Calculated properties

According to PET-MAD-S 1.6 (machine-learned potential), HfTiNi2Sn2 (Pmn21, orthorhombic) (+4.5% biaxial strain parallel to (100), zero out-of-plane strain) has a strain energy per atom of 57.85 meV per atom and a mean in-plane stress (negative in compression) of 10.46 GPa.

At the MACE-MPA-0 (machine-learned potential) level, FeRuCo3Ni3 (P-4m2) (+2% uniaxial strain along [100], other dimensions held) shows a strain energy per atom of 3.943 meV per atom and an axial stress under uniaxial loading (tensile positive) of 5.445 GPa.

At the GGA-PBE level, CPb3 (P-4m2, tetragonal) (+3% isotropic strain within the (001) plane) (remark: doubtful) shows a strain energy per atom of 8.873 meV per atom.

According to SevenNet-l3i5 (machine-learned potential), ZrTiN2 (R-3m) (+0.8% biaxial strain in the (0001) plane) has a strain energy per atom of 1.747 meV per atom and a mean in-plane stress (negative in compression) of 3.175 GPa.

At the MACE-MPA-0 (machine-learned potential) level, Hf2ZrGeO8 (P2/m, monoclinic) (-1.5% biaxial strain parallel to (001), zero out-of-plane strain) shows a strain energy per atom of 7.912 meV per atom and a mean in-plane stress (negative in compression) of -7.169 GPa.

At the PET-OMAD-S (machine-learned potential) level, W2Si3C5 (R3m, rhombohedral) (-2% uniaxial deformation along [0001]) shows a strain energy per atom of 5.922 meV per atom and an axial stress under uniaxial loading (tensile positive) of -8.428 GPa.

At the GFN1-xTB (tight binding) level, wurtzite SiGe (P63mc) (+2% uniaxial strain along [1-100]) shows a strain energy per atom of 3.061 meV per atom and an axial stress under uniaxial loading (tensile positive) of 2.105 GPa.

At the MEAM (force field) level, rock salt TiN (+1.5% biaxial strain parallel to (001), zero out-of-plane strain) shows a strain energy per atom of 9.633 meV per atom and a mean in-plane stress (negative in compression) of 10.27 GPa.

According to LDA, alpha-SnSe (+2.25% uniaxial deformation along [010]) has a strain energy per atom of 2.160 meV per atom and an axial stress under uniaxial loading (tensile positive) of 1.230 GPa.

According to WC, In3GaTe2Se2 (F222) (-1% uniaxial strain along [001]) has a strain energy per atom of 0.360 meV per atom and an axial stress under uniaxial loading (tensile positive) of -0.414 GPa.

At the PET-OMAD-S (machine-learned potential) level, BaSrTi2O6 (Amm2, orthorhombic) (-1.5% uniaxial deformation along [010]) shows a strain energy per atom of 1.988 meV per atom and an axial stress under uniaxial loading (tensile positive) of -3.411 GPa.

According to PET-OMat-S (machine-learned potential), Pb5STe4 (I4/mmm) (+1.5% biaxial strain in the (001) plane, other dimensions held) has a strain energy per atom of 4.668 meV per atom and a mean in-plane stress (negative in compression) of 1.409 GPa.

At the LDA level, a sheet of GeSe (-1.5% biaxial strain in its plane) shows a strain energy per atom of 4.722 meV per atom and a mean in-plane stress (σxx + σyy)/2 (negative in compression) of -1.298 N/m.

At the SevenNet-l3i5 (machine-learned potential) level, MnCoPd3Ni3 (P-4m2, tetragonal) (+1% uniaxial deformation along [001]) shows a strain energy per atom of 0.455 meV per atom and an axial stress under uniaxial loading (tensile positive) of 1.149 GPa.

According to GGA-PBEsol, CdZn5S6 (P3m1, trigonal) (+1.5% isotropic strain within the (0001) plane) has a strain energy per atom of 3.617 meV per atom and a mean in-plane stress (negative in compression) of 2.019 GPa.

At the CHGNet 0.3.0 (machine-learned potential) level, Sr2TiMoO6 (I4/m, tetragonal) (-1.5% uniaxial deformation along [100]) shows a strain energy per atom of 0.817 meV per atom and an axial stress under uniaxial loading (tensile positive) of -1.585 GPa.

According to LDA, SnGa2O4 (Ama2) (+6.75% shear strain between [001] and [100]) has a strain energy per atom of 7.643 meV per atom and a shear stress component of 2.520 GPa.

According to PET-OMAD-S (machine-learned potential), GeSi7 (R3m, rhombohedral) (-4.5% isotropic strain within the (0001) plane) has a strain energy per atom of 51.11 meV per atom and a mean in-plane stress (negative in compression) of -9.421 GPa.

At the PET-MAD-S 1.6 (machine-learned potential) level, La2Ag4TlCd (P4/mmm) (+3.6% shear strain between [001] and [110]) shows a strain energy per atom of 1.257 meV per atom and a shear stress component of 0.460 GPa.

At the PET-OMAD-S (machine-learned potential) level, hexagonal La2O3 (P-3m1, trigonal) (+2.25% biaxial strain parallel to (0001), zero out-of-plane strain) (remark: doubtful: it relaxed to a cell whose proportions differ from the given one's by over 8%) shows a strain energy per atom of 17.91 meV per atom and a mean in-plane stress (negative in compression) of 6.822 GPa.

According to Stillinger-Weber (force field), a freestanding sheet of MoTe2 (isotropic in-plane strain of -2.4%) has a strain energy per atom of 14.96 meV per atom and a mean in-plane stress (σxx + σyy)/2 (negative in compression) of -2.826 N/m.

At the r²SCAN level, WMoO6 (Amm2, orthorhombic) (+2% isotropic strain within the (001) plane) shows a strain energy per atom of 9.962 meV per atom and a mean in-plane stress (negative in compression) of 5.655 GPa.

At the PBE+D3 level, Bi2Te (P-3m1, trigonal) (-0.75% isotropic strain within the (0001) plane) shows a strain energy per atom of 0.376 meV per atom and a mean in-plane stress (negative in compression) of -0.262 GPa.

At the MACE-MPA-0 (machine-learned potential) level, Mg10AlAs (Amm2, orthorhombic) (+2.4% uniaxial deformation along [010]) shows a strain energy per atom of 0.881 meV per atom and an axial stress under uniaxial loading (tensile positive) of 0.475 GPa.

According to PET-OMat-S (machine-learned potential), B8 FeO (+3% uniaxial deformation along [11-20]) (remark: doubtful: it relaxed to a cell whose proportions differ from the given one's by over 8%) has a strain energy per atom of 0.203 meV per atom and an axial stress under uniaxial loading (tensile positive) of 4.506 GPa.

At the rigid-ion Morse (force field) level, MgZn4O5 (R-3m, rhombohedral) (-0.5% isotropic strain within the (0001) plane) shows a strain energy per atom of 0.541 meV per atom and a mean in-plane stress (negative in compression) of -1.943 GPa.

According to PET-OMAD-S (machine-learned potential), zinc blende CdS (F-43m, cubic) (-1.5% isotropic strain within the (110) plane) has a strain energy per atom of 2.856 meV per atom and a mean in-plane stress (negative in compression) of -1.242 GPa.

According to GGA-PBE, CsP4F13 (I-4) (-0.75% uniaxial strain along [001]) has a strain energy per atom of 0.109 meV per atom and an axial stress under uniaxial loading (tensile positive) of -0.053 GPa.

According to GFN1-xTB (tight binding), brookite TiO2 (Pbca) (+2.4% biaxial strain in the (001) plane, other dimensions held) has a strain energy per atom of 11.06 meV per atom and a mean in-plane stress (negative in compression) of 7.297 GPa.

At the MACE-MPA-0 (machine-learned potential) level, W2MoO9 (Cmmm) (+3% biaxial strain in the (100) plane, other dimensions held) shows a strain energy per atom of 35.75 meV per atom and a mean in-plane stress (negative in compression) of 11.39 GPa.

At the MACE-MPA-0 (machine-learned potential) level, Sn2Ge5Si (R3m) (-1% biaxial strain in the (0001) plane) shows a strain energy per atom of 1.659 meV per atom and a mean in-plane stress (negative in compression) of -1.046 GPa.

At the PET-OMat-S+D3(BJ) (machine-learned potential) level, Ba2ZrPbO6 (P4/mmm, tetragonal) (uniaxially strained by +2% along [110], zero transverse strain) shows a strain energy per atom of 4.383 meV per atom and an axial stress under uniaxial loading (tensile positive) of 4.428 GPa.